When the transition state of the gas-phase ligand exchange Ir(EtCp)(chd) + Al(CH3)3 → Ir(CH3)(chd) + Al(EtCp)(CH3)2 (singlet path, step 2 of 2; chd: 1,3-cyclohexadiene) is calculated with ωB97X-D3(BJ), the r_Al–C (bond formed during the reaction) is 2.28 Å and the Mayer bond order of the Al–C bond formed in the reaction is 1.92.

When the reactant complex of the gas-phase ligand exchange Ru(C2H5)Cp(CO)2 + AlH3 → RuHCp(CO)2 + AlH2(C2H5) (calculated as a singlet) is calculated with ωB97X-D3(BJ), the r_Al–C (bond formed during the reaction) is 5.30 Å and the Mayer bond order of the Al–C bond formed in the reaction is 0.00.

When an intermediate in the gas-phase ligand-exchange reaction Al(CH3)2Cl + AlI3 → Al(CH3)ClI + Al(CH3)I2 (S = 0, new bonds formed and old bonds not yet broken) is calculated with ωB97X-D3(BJ), the length of the Al–C bond that is cleaved in the reaction is 2.13 Å, the Mayer bond order of the reaction's scissile Al–C bond is 0.56, the length of the Al–I bond that is cleaved in the reaction is 2.59 Å, the Mayer bond order of the reaction's scissile Al–I bond is 0.75, the r_Al–I (bond formed during the reaction) is 2.62 Å and the Mayer bond order of the Al–I bond formed in the reaction is 0.65.

When gaseous Al(CH3CH(CH3)O)(CH3)2 is calculated with PBE0-D3(BJ), the Al–C distance, centre to ligand is 1.944 Å, the Al–O distance, centre to ligand is 1.696 Å, the IAO partial charge of the central Al atom is 1.26 e and the q_Bader of the central Al is 2.36 e.